Simulation summary

1. OH-terminated α-cristobalite SiO2(101) bearing 4.9 single Si–OH groups per square nanometer, C atom (in C4H14N3Zr; bonded to 3 H and N; one of 4 alike) of the adsorbed product of the step O-Zr(NMe2)3* + NH3 → O-Zr(NH2)(NMe2)2* + HNMe2 (earlier: Zr(NMe2)4 binds at O-H and loses NMe2 as HNMe2), coverage 0.61 per nm²: r²SCAN ΔSCF on r²SCAN+rVV10 geometries (remark: not checked against measurements; the product may have lower forms) core-electron binding-energy shift, C 1s, relative to C bonded to 3 H and N in Zr(NMe2)4 gas, averaged over 8 such sites -0.12 eV, initial-state part of the C 1s shift (relative to C bonded to 3 H and N in gaseous Zr(NMe2)4, a mean over 8 such atoms) 0.43 eV, C 1s CLS, final-state part, vs. C bonded to 3 H and N in Zr(NMe2)4(g), 8-atom average of such atoms -0.55 eV
2. adsorbate-free Co (0001) facet, C atom (bonded to H and 2 C, and to 2 Co of the surface) of intact adsorbed benzotriazole, coverage 1.19 per nm²: PBEsol ΔSCF on r²SCAN+rVV10 geometries (remark: not checked against measurements) core-level C 1s binding-energy shift (relative to C bonded to H and 2 C in gaseous benzotriazole, 1.38 and 1.40 Å from its heavy neighbours, after adding the adsorbate-free surface's work function) -0.59 eV
3. bare Ge(100), with buckled dimers (p(2×2)), C atom (in C2H6N; bonded to 3 H and N; one of 2 alike) of the adsorbed product of the step Sn(NMe2)4 → Sn(NMe2)3* + NMe2*, coverage 0.78 per nm²: r²SCAN ΔSCF on r²SCAN+rVV10 geometries (remark: not checked against measurements; the product may have lower forms) C 1s core-electron binding energy shift (ΔCEBE) relative to C attached to 3 H and one N in gaseous Sn(N(CH3)2)4 -0.87 eV, initial-state C 1s CLS (ref.: C bonded to 3 H and N in gas-phase Sn(NMe2)4) 0.85 eV, final-state (screening) part of the C 1s shift relative to C bonded to 3 H and N in gaseous Sn(NMe2)4 -1.72 eV
4. adsorbate-free W (110) facet, C atom (in C2H6Ga; bonded to 3 H and Ga) of the adsorbed product of the step GaMe3 → GaMe2* + Me*, coverage 0.88 per nm²: r²SCAN ΔSCF on r²SCAN+rVV10 geometries (remark: not checked against measurements; the product may have lower forms) C 1s CLS (ref.: C bonded to 3 H and Ga in GaMe3 gas, WF of adsorbate-free surface added) -1.24 eV, initial-state part of the C 1s shift (relative to C bonded to 3 H and Ga in gaseous GaMe3, after adding the adsorbate-free surface's work function) 1.10 eV, final-state (screening) part of the C 1s shift (relative to C bonded to 3 H and Ga in gaseous GaMe3, after adding the adsorbate-free surface's work function) -2.34 eV
5. adsorbate-free Rh (111) facet, C atom (bonded to N and 2 C, and to Rh of the surface; one of 2 alike) of intact adsorbed benzotriazole, coverage 1.01 per nm²: PBEsol ΔSCF on r²SCAN+rVV10 geometries (remark: not checked against measurements) core-level C 1s binding-energy shift (relative to C bonded to N and 2 C in gaseous benzotriazole, a mean over 2 such atoms, after adding the adsorbate-free surface's work function) -0.83 eV
6. clean β-Si3N4(0001) surface, C atom (bonded to 3 H and C; 3.5 Å above the adsorbate-free surface's top heavy atom; one of 3 alike) of intact adsorbed Si(OEt)4, coverage 0.67 per nm²: PBEsol ΔSCF on r²SCAN+rVV10 geometries (remark: not checked against measurements; the surface is metastable, as it has a lower form; partly dissociated, with a bond stretched by over 18%) C 1s binding energy shift vs. C bonded to 3 H and C in gas-phase TEOS 0.36 eV
7. adsorbate-free Ru (0001) facet, C atom (bonded to O and 2 C, and to Ru of the surface; one of 2 alike) of intact adsorbed acetylacetone (enol), coverage 0.99 per nm²: RPBE ΔSCF on r²SCAN+rVV10 geometries (remark: not checked against measurements) core-level C 1s binding-energy shift (relative to C bonded to O and 2 C in gaseous Hacac, C-O 1.25 Å, C-C 1.43 to 1.50 Å, after adding the adsorbate-free surface's work function) -1.82 eV
8. pristine MgO (100) facet, C atom (bonded to H, O and 2 C; one of 4 alike) of intact adsorbed Ti(OiPr)4, coverage 0.57 per nm²: PBEsol ΔSCF on r²SCAN+rVV10 geometries (remark: not checked against measurements) core-level C 1s binding-energy shift (relative to C bonded to H, O and 2 C in gaseous Ti(OiPr)4) -1.00 eV
9. ZrO2(-111) (monoclinic, hydroxylated, bridging OH at 4.5 nm⁻²), C atom (bonded to O and Co; one of 2 alike) of intact adsorbed CoCp(CO)2, coverage 0.75 per nm²: HSE06 ΔSCF on r²SCAN+rVV10 geometries (remark: not checked against measurements; less sure, as electrons probably drifted into a level that the hole pulls down) core-level C 1s binding-energy shift (relative to C bonded to O and Co in gaseous CoCp(CO)2) -0.41 eV
10. In1 P1, pair made of a substitutional C impurity at the P site and a substitutional C impurity at the P site, charge +2, atom: C with 1 C at 1.26 Å and 3 In at 2.35 to 2.53 Å, part of the defect: PBEsol ΔSCF on r²SCAN geometries (remark: such values missed their lab check; one k-point can split like atoms by about 0.3 eV) C 1s core-level shift with respect to C_P in the -1 charge state 1.77 eV
11. hydroxylated hexagonal La2O3(0001) (10.0 OH/nm²), C atom (in C3H7AlO; bonded to H, O and 2 C) of the adsorbed product of the step O-H* + O-AlMe(OiPr)* → (O)2Al(OiPr)* + CH4 (earlier: AlMe2(OiPr) monomer binds at O-H and loses Me as CH4), coverage 0.83 per nm²: r²SCAN ΔSCF on r²SCAN+rVV10 geometries (remark: not checked against measurements; one of several forms of this termination; the surface is metastable, as it has a lower form; the product may have lower forms; a little less sure, as it converged slowly) EB(C 1s) − EB(C 1s of C bonded to H, O and 2 C in gaseous AlMe2(OiPr)) -1.34 eV, final-state relaxation contribution to the C 1s core-level shift, referenced to C bonded to H, O and 2 C in the free AlMe2(OiPr) molecule -0.89 eV
12. F-terminated Si(100)-(2×1) (one F per dimer atom), C atom (in C9H17N2Zr; bonded to H, 2 C and Zr; one of 5 alike) of reacted ZrCp(NMe2)3 (split into C9H17FN2Zr (with F from the slab, on F) and C2H6N (on Si)), coverage 0.85 per nm²: HSE06 ΔSCF on r²SCAN+rVV10 geometries (remark: not checked against measurements; other products may be lower) ΔEB(C 1s) relative to C(H, 2 C, Zr) in gaseous ZrCp(NMe2)3 0.34 eV
13. 4H-SiC, pair made of a substitutional vanadium impurity at the Si site and a C self-interstitial, 4H polytype, charge -1, on the Si site with 4 C at 1.88 to 1.89 Å and the C site with 4 Si at 1.89 Å, atom: C with 1 C at 1.39 Å and 1 V at 1.63 Å, part of the defect: r²SCAN ΔSCF (remark: such values missed their lab check) C 1s BE shift referenced to the mean over C sites in the pristine host -1.33 eV, C 1s BE shift due to initial-state effects, relative to the pristine bulk value averaged over C sites -0.90 eV, ΔEB(C 1s) due to final-state effects (vs. site-averaged C in the pristine host) -0.43 eV
14. adsorbate-free Ir (111) facet, C atom (in CO; bonded to O, and to Ir of the surface) of the adsorbed product of the step Ni(CO)4 → Ni(CO)3* + CO*, coverage 0.98 per nm²: r²SCAN ΔSCF on r²SCAN+rVV10 geometries (remark: not checked against measurements; the product may have lower forms) C 1s CLS with the bare substrate's work function added, vs. gaseous Ni(CO)4 (C site bonded to O and Ni) -2.34 eV, initial-state part of the C 1s shift (relative to C bonded to O and Ni in gaseous Ni(CO)4, after adding the adsorbate-free surface's work function) 0.63 eV, final-state (screening) part of the C 1s shift (relative to C bonded to O and Ni in gaseous Ni(CO)4, after adding the adsorbate-free surface's work function) -2.97 eV
15. hydroxylated anatase TiO2(001) slab with 4.7 terminally bound OH per nm² of surface, C atom (bonded to 3 H and N; 5.4 Å above the adsorbate-free surface's top heavy atom; one of 4 alike) of intact adsorbed HfCp(NMe2)3, coverage 0.78 per nm²: r²SCAN ΔSCF on r²SCAN+rVV10 geometries (remark: not checked against measurements; the real surface's full reconstruction is left out; at best metastable, as a reacted form is lower) C 1s core-level shift relative to C bonded to 3 H and one N in gas-phase CpHf(NMe2)3 0.49 eV, initial-state term of the carbon 1s core-level shift (CLS), taking carbon bonded to 3 H and N in an isolated (C₅H₅)Hf[N(CH₃)₂]₃ molecule as zero 1.28 eV, final-state contribution to the C 1s core-level shift relative to C bonded to 3 H and N in gas-phase HfCp(NMe2)3 -0.79 eV
16. HfO2(001) (monoclinic, hydroxylated, bridging OH at 7.6 nm⁻²), C atom (in C4H12HfN2; bonded to 3 H and N; one of 4 alike) of the adsorbed product of the step O-H* + O-Hf(NMe2)3* → (O)2Hf(NMe2)2* + HNMe2 (earlier: Hf(NMe2)4 binds at O-H and loses NMe2 as HNMe2), coverage 0.95 per nm²: r²SCAN ΔSCF on r²SCAN+rVV10 geometries (remark: not checked against measurements; the product may have lower forms) C 1s core-level shift (CLS) vs. C bonded to 3 H and N in gas-phase TDMAH, averaged over 8 such atoms -0.38 eV, initial-state part of the C 1s shift relative to C bonded to 3 H and N in gaseous Hf(NMe2)4, a mean over 8 such atoms 0.69 eV, relaxation part of the C 1s core-level binding-energy shift relative to C with 3 H and N neighbors in isolated gas-phase tetrakis(dimethylamino)hafnium, averaged over 8 such atoms -1.07 eV